When the (110) surface of beta-ZrSi (Cmcm) (14.0 Å film) is calculated with GGA-PBEsol, the work function is 2.8 eV.
We ran DFT-LDA on an atomically thin sheet of MoSTe (R3m) (2 layers) (remark: doubtful) and found that its work function is 5.8 eV.
We ran GGA-PBE on osmium disulfide(100) (Pnnm) (4.5 Å film) and found that its work function is 5.0 eV.
When Ti2NCl(10-10) (P-3m1) (10.5 Å film) is calculated with GGA-PBE, the work function is 3.7 eV.
When YMnSi(100) (P4/nmm) (9.7 Å film) is calculated with GGA-PBEsol, the work function is 3.6 eV.
When a thin (11-20)-oriented layer of SrGaAl (about 11 Å thick, with Sn for the outermost Al) is calculated with AM05, the work function is 3.4 eV.
When B2 iron rhodium(110) (10.5 Å film) is calculated with GGA-PBEsol, the work function is 4.9 eV.
We ran GGA-PBE on Heusler ScCu2In(110) (8.9 Å film) and found that its work function is 4.0 eV.